DFT results

Task: estimate the HSE12s result for Sn2GeSi2 (space group P-1).
Answer: average DOS within approximately ±0.4 eV of the Fermi level 0.039 states/eV per atom